At the PET-OMat-S (machine-learned potential) level, SnGe3P4 (C2/m) (remark: doubtful: it includes the strain energy of another functional's geometry) shows an energy of mixing ΔE_mix (reference states: GeP and SnP, both in space group R-3m) of 20.38 meV/atom.